Simulation summary

| compound | case | method | remark | Eb (positive if bound) relative to an isolated NH radical at fixed charge +1 [eV] | Eb (positive if bound) relative to an isolated NH radical at fixed charge 0 [eV] | Eb (positive = bound) vs. free NH radical, EF = E_VBM of In₀.₅Ga₀.₅As [eV] | NH binding energy vs. the free radical, positive when bound, EF at In₀.₅Ga₀.₅As mid-gap [eV] | NH removal energy to a free NH radical with EF at the In₀.₅Ga₀.₅As conduction-band minimum [eV] |
|---|---|---|---|---|---|---|---|---|
| regular As-As bond with added NH near the interface of Al2O3 on As-terminated In0.5Ga0.5As(001) | 1.2 Å into the In0.5Ga0.5As from interface 1, the upper As-terminated (001) face of In0.5Ga0.5As against Al2O3 | r²SCAN | one site in one model; a lower structure may be missing; includes a wider rearrangement of the stack; not checked against measurements | 3.73 | 3.46 | 3.46 | 3.46 | 3.46 |